First-principles data

Hf2TiNbN4(1 0 0) surface [I-4m2], thickness t = 11.0 Å
functional: r²SCAN
electronic DOS in a window of about ±0.2 eV centered on the Fermi energy: 0.386 states/eV per atom

Nb10Ge7 [P-31m], neutral Nb vacancy (V_Nb) (site 2 of 3), germanium-rich, 34 atoms/cell
functional: GGA-PBEsol
formation enthalpy: 1.15 eV